Simulation summary

When U2Mn3FeGe4 (space group C2) is calculated with r²SCAN, the magnetic moment is 0.0 μB per atom.

We ran PBE on CaPd2O4 (space group I41/a) and found that its magnetic moment is 0.0 μB per atom.

We ran rev-vdW-DF2 on 3R-tantalum diselenide (space group R3m, No. 160) and found that its magnetic moment is 0.0 μB per atom.

When CdV2O6 (cadmium metavanadate) (space group Cm, No. 8) is calculated with r2SCAN+rVV10, the magnetic moment is 0.0 μB per atom.

We ran r2SCAN+U on CrWCl6 (space group R3) (remark: the magnetic order is undecided) and found that its magnetic moment is 0.8 μB per atom.

We ran HSEsol on K2Ag3InTe4 (space group P42/mcm) and found that its magnetic moment is 0.0 μB per atom.

We ran r2SCAN+rVV10 on sodium tantalum sulfide (NaTa2S4) (space group P-3m1, No. 164) and found that its magnetic moment is 0.0 μB per atom.

When ScFe2Ga (space group I4/mmm) is calculated with r²SCAN, the magnetic moment is 0.0 μB per atom.

When Li3Ta2S4Cl (space group R-3m, No. 166) is calculated with r²SCAN, the magnetic moment is 0.0 μB per atom.

When BiSI (bismuth sulfoiodide) (space group P3m1, No. 156) is calculated with rev-vdW-DF2, the magnetic moment is 0.0 μB per atom.

We ran PBE on yttrium tungsten boride (YW3B2) (space group P6/mmm, No. 191) and found that its magnetic moment is 0.0 μB per atom.

We ran r²SCAN on GdNi3B2 (space group P6/mmm) and found that its magnetic moment is 1.3 μB per atom.

When lead cadmium tungsten oxide (Pb2CdWO6) (space group C2, No. 5) is calculated with r²SCAN, the magnetic moment is 0.0 μB per atom.

When double perovskite Sr2ZnTeO6 (space group I4/m, No. 87) is calculated with r²SCAN, the magnetic moment is 0.0 μB per atom.

We ran r²SCAN on SrAlF5 (space group Cmcm) and found that its magnetic moment is 0.0 μB per atom.

We ran r²SCAN on europium yttrium beryllium fluoride (EuYBeF7) (space group R3, No. 146) (remark: the magnetic order is undecided) and found that its magnetic moment is 0.7 μB per atom.

We ran r²SCAN on ScCuGe (space group R3m) and found that its magnetic moment is 0.0 μB per atom.

We ran r²SCAN on lithium nickel manganese oxide (Li3Ni4MnO8) (space group I4/mmm, No. 139) and found that its magnetic moment is 0.0 μB per atom.

We ran r2SCAN+rVV10 on ordered In0.5Ga0.5As (space group I-42d, No. 122) and found that its magnetic moment is 0.0 μB per atom.

When TlAsS2 (space group P2_1, No. 4) is calculated with r2SCAN+rVV10, the magnetic moment is 0.0 μB per atom.

When Y(IO3)2Cl (space group P-6m2) is calculated with r2SCANh, the magnetic moment is 0.0 μB per atom.

When the Re-Co-Ga compound ReCoGa4 (space group F222, No. 22) is calculated with r²SCAN, the magnetic moment is 0.0 μB per atom.

We ran r²SCAN on CaNi5 (space group P6/mmm) and found that its magnetic moment is 0.4 μB per atom.

We ran r²SCAN on titanium niobium rhenium carbide (TiNb3Re4C2) (space group P4mm, No. 99) and found that its magnetic moment is 0.0 μB per atom.